Simulation summary

| Crystal | Space group | Case | Method | Result |
|---|---|---|---|---|
| KSrRhH6 | F-43m | - | WC | computed widest gap near the Fermi level 2.934 eV; computed gap between filled and empty levels 2.934 eV |
| Fe5Co3 | P4/mmm | neutral Fe-on-Co antisite defect (Fe_Co) (site 2 of 2), 32-atom cell, Fe-rich growth conditions | PBEsol | formation energy 0.0 eV |